Calculated properties

r2SCAN+rVV10 predicts that a slab model of the orthorhombic Pca21 Hf0.5Zr0.5O2 (101) surface (free-standing, 8 cation layers) (polarization along the c axis, alternating Hf/Zr layers, OH⁻ added to the positive side and H⁺ to the negative side, 1 of each per 37 Å² surface cell) (remark: not checked against measurements) has a ⟨d_bond⟩ in cation layer 7 from the P+ face of 2.134 Å and a ⟨d_bond⟩ in cation layer 8 from the P+ face of 2.071 Å.